{"compound": "methyl-functionalized amorphous SiO₂ (model of SiOCH) with 2.8 Si-CH₃/nm² and 1.4 OH/nm²", "system": "reaction C4H10O3P* + H2O → BuPO3H2 + OH* at a full inhibitor layer of butylphosphonic acid (bound by BuPO3H2 + OH* → PC4H10O3* + H2O; 0.7 per nm²), surface cell area 1.45 nm²", "method": "r²SCAN+rVV10", "remark": "one patch of a glass that a learned potential made; the saddle covers only an earlier part of the step; the slab may have a lower form", "d_TS(H–O) of the bond formed in the reaction [Å]": 1.63, "d_TS(O–Si) of the bond formed in the reaction [Å]": 2.16, "O–H separation at the saddle point for the bond that breaks [Å]": 1.00, "O–Si separation at the saddle point for the bond that breaks [Å]": 1.68, "lower bound on the imaginary frequency of the transition state [1/cm]": 89, "zero-point energy correction to the transition-state energy relative to the separated reactants [eV]": 0.09}
{"compound": "a-Al₂O₃ slab with 7.2 surface OH per nm²", "system": "reaction C3H9OSi* + H* → C3H10OSi at a full inhibitor layer of (diethylamino)trimethylsilane (bound by SiMe3(NEt2) + H* → SiC3H9* + C4H11N; 2.7 per nm²), surface cell area 1.11 nm²", "method": "r²SCAN+rVV10", "remark": "one patch of a glass that a learned potential made; the slab has a lower form", "d_TS(H–O) of the bond formed in the reaction [Å]": 1.15, "O–H separation at the saddle point for the bond that breaks [Å]": 1.28, "O–Al separation at the saddle point for the bond that breaks [Å]": 1.91, "lower bound on the imaginary frequency of the transition state [1/cm]": 827, "zero-point energy correction to the activation energy [eV]": -0.12}